[DFT (r2SCAN)] CdTe [#216], Shockley partial of 30° character, Burgers vector 1/6⟨112⟩, line along ⟨110⟩, glide plane (111), core structure: glide set, unreconstructed, dipole array with cores 22 Å apart (remark: not checked against measurements): shortest Cd–Te bond in the Cd dislocation core = 2.75 Å, maximum Cd–Te bond length at the Cd core = 2.91 Å